Task: estimate the HSE06 result for an atomically thin sheet of ZrSSe (P-3m1) (1 layer).
Answer: theoretical minimum direct energy gap 2.050 eV

Task: estimate the r2SCAN+D3(BJ) result for P_As^0 (site 6 of 6) in GaAl6PAs6 (P1) (28-atom cell, from the pure elements) (remark: doubtful: it includes the strain energy of another functional's geometry).
Answer: E_f -0.1 eV